Simulation summary

We ran one-shot HSE06 on r2SCAN+rVV10 orbitals and geometries on a free-standing (111) film of 8 cation layers cut from polar orthorhombic (Pca21) ZrO2 (polar axis c, with 1 × (OH⁻ added on the positive face and H⁺ added on the negative face) per 46 Å² cell) (remark: not checked against measurements; sensitive to the arrangement of H; the k-mesh can miss a band edge) and found that its ionisation energy E_I on the P+ side is 7.29 eV, its ionization energy (IE) at the face with negative polarization charge is 6.75 eV, its electron affinity (EA) on the face with positive polarisation charge is 2.08 eV, its EA (negative polar face) is 1.54 eV and its computed band gap E_g (counting any surface states) is 5.2 eV. We ran r2SCAN+rVV10 on a free-standing (011) film of 8 cation layers cut from polar orthorhombic (Pca21) HfO2 (polar axis c, in-plane lattice relaxed, with areas as cut, with 1 × (OH⁻ added on the positive face and H⁺ added on the negative face) per 37 Å² cell) (remark: the same calculation in HSE06 missed its lab check; sensitive to the arrangement of H; the k-mesh can miss a band edge) and found that its IP (bulk VBM, P⁺ surface) is 7.38 eV and its IP (bulk VBM, P⁻ surface) is 6.36 eV. When a slab model of the tetragonal Hf0.5Zr0.5O2 (110) surface (P42/nmc, free-standing, 6 cation layers) (indexed on a 3.6 × 3.6 × 5.2 Å cell, Hf and Zr in alternate planes, bare) is calculated with r2SCAN+rVV10 (remark: the same calculation in HSE06 missed its lab check; it may have no barrier to the lower form; only metastable; the k-mesh can miss a band edge), the ionization energy from the bulk VBM averaged over both surfaces is 8.16 eV. When a free-standing (100) film of 4 cation layers cut from α-PbO2-type (Pbcn) TiO2 (indexed on a 4.5 × 5.5 × 4.9 Å cell, bare) is calculated with one-shot HSE06 on r2SCAN+rVV10 orbitals and geometries (remark: this method missed its lab check; the k-mesh can miss a band edge), the ionization energy from the bulk VBM averaged over both surfaces is 8.86 eV.